Calculated properties

Within a mean-field microkinetic model on r2SCAN+rVV10//rev-vdW-DF2 (worse than guessing on published processes), thermal atomic layer deposition of W on W(110) using W((CH$_{3}$)$_{3}$CN)2(N(CH$_{3}$)$_{2}$)2 followed by SiH$_{4}$ (doses: 10 Pa for 2 s then 100 Pa for 10 s, with 5 s purges) (remark: this model missed its lab check; the model has no sink for the precursor's carbon, so any that stays limits growth; no growth of W, with solid Si favoured; that may be false, as this functional puts deposition too far uphill) is found to have a net growth per cycle (GPC) of W at 400 °C of 0.00 atoms/nm².

*Pt(CH$_{3}$) → *Pt(CH$_{2}$) + *H over Pt(111) was studied in harmonic transition-state theory on r2SCAN+rVV10//rev-vdW-DF2 (remark: the same calculation in rev-vdW-DF2 missed its lab check on barriers; the barrier may be too low, as DFT didn't follow the whole path), where its log10 of the forward rate constant in s⁻¹ at 200 °C equals 4.8, its log10 of the forward rate constant in s⁻¹ at 300 °C equals 6.0, its log10 of the forward rate constant in s⁻¹ at 400 °C equals 7.0 and its 300 °C reverse rate constant per site at unit coverages, log10(k/s⁻¹) equals 5.4.

The B knock-on in boron nitride (BN) (hexagonal BN structure, bonded to 3 N, 192-atom cell at 0 K, at r2SCAN+rVV10's lattice, kicked about 3° off [11-20], 33° from pointing at a bonded neighbour, on a line that passes 0.1 Å from the B atom 2.5 Å ahead, one trajectory after a recoil of 81 eV) was studied in r2SCAN molecular dynamics, where its kinetic energy of the primary knock-on atom at 2.08 fs equals 64.08 eV, its kinetic energy of the primary knock-on atom at 3.02 fs equals 57.21 eV, its kinetic energy of the primary knock-on atom at 4.75 fs equals 49.81 eV, its kinetic energy of the primary knock-on atom at 7.01 fs equals 21.15 eV, its kinetic energy of the primary knock-on atom at 10.06 fs equals 1.46 eV and its kinetic energy of the primary knock-on atom at 15.5 fs equals 1.46 eV.

bond cleavage in CHNC* yielding CH* and CN* on the Sc/Si-terminated (010) facet of ScSi (axes chosen so that c < a < b) was studied in rev-vdW-DF2, where its transition-state N–C bond length for the bond being broken equals 1.84 angstrom, its modulus of the imaginary harmonic frequency of the transition structure on a rigid slab equals 549 cm^-1, its net atomic Bader charges summed over the adsorbate in the transition state equals -1.75 e and its ΔZPE‡ (forward) equals -0.06 eV.

B1-phase GaN with Mg occupying 6.25% and W occupying 2.08% of cation sites (stress-free, Ga$_{44}$Mg$_{3}$WN$_{48}$ SQS supercell, one configuration) was studied in HSE06 on r2SCAN+rVV10 geometries (remark: the same calculation in r2SCAN+rVV10 missed its lab check), where its ΔE vs. wurtzite (B4) equals 821.7 meV per formula unit.

monoclinic (P21/c) HfO2 with Sc on 6.25% of the cation sites and W on 3.12% of the cation sites (stress-free, one quasi-random Hf29Sc2WO64 cell) was studied in r2SCAN+rVV10 (remark: not checked against measurements), where its energy above the polar orthorhombic phase (Pca2_1) equals -43.2 meV per formula unit.

the reaction Si3H8* → SiH3SiH2SiH2* + H* on Si-terminated NiSi2(111) precovered with 8.7 Cl per nm² (1.15 nm² cell) was studied in r2SCAN+rVV10//rev-vdW-DF2 (remark: the same calculation in rev-vdW-DF2 missed its lab check on clean surfaces' barriers; the surface itself rearranges; the layer rearranges into a higher form than its reference, and a lower one may exist), where its E$_{TS}$ − E$_{IS}$, with the adsorbed reactant as initial state equals 1.64 eV, its transition-state energy relative to the separately adsorbed products equals 0.92 eV, its energy of the activated complex relative to the reactant in the gas phase equals 1.27 eV and its difference in gas-referenced transition-state energy between the covered and clean surfaces (covered − clean) equals 1.08 eV.

diffusion of Re along the fcc Ir Σ5 (310)[001] symmetric tilt GB was studied in r2SCAN (remark: this method missed its lab check; may depend on the cell's width), where its Arrhenius activation energy for diffusion along [1$\bar{3}$0], including any point-defect formation term equals 2.86 eV.

Within ωB97M-V/SMD//B3LYP-D4 with no outer waters and a literature proton hydration energy, the aqueous deprotonation step [TeO(C$_{2}$H$_{4}$NO$_{2}$)(OH)$_{4}$]⁻ → [TeO$_{2}$(C$_{2}$H$_{4}$NO$_{2}$)(OH)$_{3}$]²⁻ + H⁺ (ligand, in any protonation state: glycinate) (remark: this method missed its lab check; the method's mean absolute error on like measurements is 4.1 log units) is found to have a −log₁₀ K$_{a}$ (T = 25 °C) of 11.4 and a standard Gibbs energy of reaction (Δ$_{r}$G°) at 25 °C of 65.0 kJ mol⁻¹.

Mo(CH$_{2}$CHCH$_{2}$)$_{4}$ on Mo(110) with 11.4 preadsorbed O atoms per nm² (A = 1.75 nm²) was studied in rev-vdW-DF2 (remark: the layer has a lower arrangement that the search missed), where its nearest surface Mo distance from adsorbate C equals 2.55 angstrom, its longest molybdenum-carbon bond length in the adsorbate equals 2.46 angstrom and its longest intra-adsorbate C-C bond length equals 1.44 angstrom.

Within harmonic transition-state theory on r2SCAN+rVV10//rev-vdW-DF2, the reaction CH3CH(CH3)OH* → CH3CH(CH3)O* + H* on Ru(0001) precovered with 2.9 PF3 per nm² (1.02 nm² cell) (remark: the same calculation in rev-vdW-DF2 missed its lab check on clean surfaces' barriers; may be too fast, as any rise to the separated fragments isn't counted) is found to have a log10 of the forward rate constant in s⁻¹ at 200 °C of 6.1, a log10 of the forward rate constant in s⁻¹ at 300 °C of 7.3 and a log10 of the forward rate constant in s⁻¹ at 400 °C of 8.1.

Within rev-vdW-DF2, an ordered monolayer of the thiol C12H26S (R-SH → RS* + ½ H2, R = dodecyl) on pristine (110) facet of Nb (Γ = 4.34 molecules nm⁻², 1/cell) (remark: this kind of calculation missed its lab check) is found to have a monolayer height, measured from the uncoated surface's highest atom to the molecules' highest atom with H omitted of 14.3 angstrom.

Within r2SCAN ΔSCF, a Ga atom (neighbours O at 1.87, 1.89 and 1.91 Å; H at 1.52 Å; nearest metal Zn at 2.87 Å; 1.52 Å from the defect) at interstitial H (charge -1; as H on metal; nearest metals Ga at 1.5 Å, Ga at 2.6 Å, Zn at 2.9 Å, Zn at 3.0 Å and Ga at 3.1 Å) in amorphous Ga-Zn mixed oxide with a molar Ga-to-Zn ratio of 1:2 (remark: not checked against measurements; a learned potential made the glass; usually not the lowest form at this charge; includes a lasting rearrangement of the glass; without the cell's charged background, about 0.2 eV higher per unit of positive charge) is found to have a Ga 2p core-level shift (CLS) from the mean Ga binding energy in the pristine film of -0.13 eV.

Within transition-state theory on ωB97M-V//r2SCAN+rVV10, the reaction AsH2C(CH3)3(g) → AsHC(CH3)3* + H* (dissociative adsorption; AsHC(CH3)3 goes to the Al atom and H to the Sb atom) at two bonded surface atoms (bare Al and bare Sb) on adsorbate-free AlSb(110) (surface supercell of 1.61 nm²) (remark: r2SCAN+rVV10 missed its lab check on barriers) is found to have a log10 k$_{ads}$→TS (k in s⁻¹) at 400 °C of 1.7, a log10 k$_{ads}$→TS (k in s⁻¹) at 550 °C of 3.8 and a log10 k$_{ads}$→TS (k in s⁻¹) at 700 °C of 5.2.

The Be-Ga pair (Be$_\text{Ga}$–Ga$_\text{Sb}$) in cubic gallium antimonide (charge -1, C3v symmetry, atom: the defect's Be, with 3 Sb as neighbours) was studied in r2SCAN, where its largest wavenumber from the one-atom partial Hessian (rest of the lattice frozen) equals 496 cm^-1, its middle principal Einstein frequency of the atom with the rest of the lattice held fixed equals 496 cm^-1 and its lowest principal Einstein frequency of the atom with the rest of the lattice held fixed equals 244 cm^-1.

Within r2SCAN molecular dynamics, the recoil ejection of N from the surface of bare θ-TaN(0001), ending in Ta (kick along the outward normal to the N atom, which has 6 N-Ta bonds to the surface and lies 1.47 Å below the highest atom, 0.89 nm² cell at 0 K, one trajectory after a recoil of 11.13 eV) is found to have a net potential-energy increase ΔE$_{p}$ after 4.48 fs of 2.10 eV, a net potential-energy increase ΔE$_{p}$ after 9.9 fs of 5.97 eV, a net potential-energy increase ΔE$_{p}$ after 15.7 fs of 6.06 eV, a net potential-energy increase ΔE$_{p}$ after 21.99 fs of 2.35 eV, a net potential-energy increase ΔE$_{p}$ after 26.33 fs of 1.43 eV and a net potential-energy increase ΔE$_{p}$ after 31.66 fs of 3.65 eV.

F diffusing interstitially in tetragonal tungsten disilicide (WSi$_{2}$) (I4/mmm) (along [001], the slowest diffusion direction) was studied in r2SCAN+rVV10 + harmonic transition-state theory on rescaled r2SCAN geometries and vibrations (remark: not checked against measurements; most of the impurity would be trapped at vacancies, so a measured diffusivity would be lower), where its log10 of the diffusion coefficient in m²/s at 100 °C equals -14.5, its log10 of the diffusion coefficient in m²/s at 400 °C equals -10.9, its log10 of the diffusion coefficient in m²/s at 800 °C equals -9.3, its diffusion activation energy Q (from the slope of the Arrhenius plot at 400 °C) equals 0.59 eV and its log10 D$_{0}$ (D$_{0}$ in m²/s, T = 400 °C) equals -6.4.

A Zn atom (bonded to 3 O and 1 H; to 4 O without the defect; 1.81 Å from the defect) at an O vacancy holding one H (charge -1; as H on metal; the missing O was bonded to 2 In and 2 Zn; nearest metals Zn at 1.8 Å, Zn at 2.0 Å, In at 2.3 Å, In at 2.7 Å and Zn at 3.4 Å) in amorphous In-Zn oxide (In:Zn = 1:5) was studied in r2SCAN (remark: not checked against measurements; a learned potential made the glass; it may ionize in a larger cell; metals trap two of the electrons, and in HSE06 such forms are almost never as stable as charge +1; without the cell's charged background, about 0.2 eV higher per unit of positive charge; with the core hole its sign may differ), where its Zn 1s binding energy shift in the initial-state approximation, relative to the Zn mean in the pristine film equals 0.43 eV and its defect-induced initial-state shift in the Zn 1s binding energy of the same atom equals 0.59 eV.

cleavage of SiH$_{2}$(SiH$_{3}$)-H at the Si-H bond by OH⁻ in the presence of N(CH$_{3}$)$_{4}$⁺ in aqueous solution, as a model of silicon (3 extra explicit H2O, [preassociated etchant] = 1 M, associative mechanism) was studied in PBE0-D3(BJ)/SMD//B3LYP-D4 (remark: this method missed its lab check; the change with temperature is unreliable), where its log10 of the Eyring rate constant per bond (s⁻¹) at 80 °C and 1 M preassociated etchant equals 2.9.

The reaction La-O + H2O → La-OH + H-O of one molecule with one La-O bond in amorphous La$_{2}$O$_{3}$ network (at one 2.45 Å bond picked for a low transition state, with the attacked La bonded to 6 O, and the leaving O to 4 La at angles of 91°, 102° and 152° to the bond, with the molecule beside it, before it reacts) was studied in r2SCAN+rVV10 (remark: a learned potential made the glass; other bonds change too), where its La(attacked)–O(leaving) distance equals 2.54 angstrom, its La–O distance (attacked atom to the molecule's O) equals 2.87 angstrom, its distance between the O of the molecule and the transferred H equals 1.01 angstrom and its O···H distance (leaving atom to transferred atom) equals 1.68 angstrom.

Within r2SCAN, interstitial B in Nb4N3 (I4/mmm) (under 1 bar each of B2H6 and H2, if no compound forms) (remark: not checked against measurements; beyond the dilute limit, so only a formal value) is found to have a log10 of the equilibrium concentration of dissolved B in atoms per host atom at 100 °C of 14.9, a log10 of the equilibrium concentration of dissolved B in atoms per host atom at 400 °C of 10.1 and a log10 of the equilibrium concentration of dissolved B in atoms per host atom at 800 °C of 8.0.

Within HSE06 on r2SCAN+rVV10 geometries, the P42/nmc polymorph of ZrO$_{2}$ with an overall cation-site Al occupancy of 12.5%, a compensating O-site vacancy fraction of 3.12% and the dopants ordered to fill contiguous cation planes one at a time, perpendicular to the polar polymorph's c axis (variable-cell relaxation to zero stress, Zr$_{28}$Al$_{4}$O$_{62}$ supercell) (remark: not checked against measurements) is found to have a theoretical energy band gap (counting any defect levels) of 5.60 eV.

Within r2SCAN, the Fe-Li pair (Fe$_\text{Ga}$–Li$_\text{i}$) in wurtzite gallium nitride (charge 0, Cs symmetry, local vibrational mode: the 6th highest of 6, in a phonon gap) is found to have a kinetic energy distribution (KED) fraction for the Li atom in the defect of 0.74, a mode kinetic energy fraction on N at 1.88 Å from the defect's Li of 0.04, a fraction of the mode's kinetic energy on a Ga atom 2.46 Å from the defect's Li atom of 0.03, a fraction of the mode's kinetic energy on a Ga atom 2.34 Å from the defect's Li atom of 0.02 and a tilt of the defect Li atom's oscillation direction away from the c-axis of 21 degrees.

the aqueous oxidation of the Si-B bond of SiH2(OH)-BH3⁻ (a cluster model of boron-doped silicon) by H2SO5 (stepwise oxidation mechanism, with 3 additional explicit waters, etchant as a preformed complex at 1 M) was studied in LC-ωPBE-D3(BJ)/SMD//B3LYP-D4 (remark: this method missed its lab check), where its Gibbs energy of the fourth transition state relative to the separated reactants (B-O forms, Si-B breaks, O-O breaks and 2 H transfers, 25 °C) equals 84.4 kJ/mol and its ΔG$_{PC}$ relative to isolated reactants (T = 25 °C) equals -491.3 kJ mol⁻¹.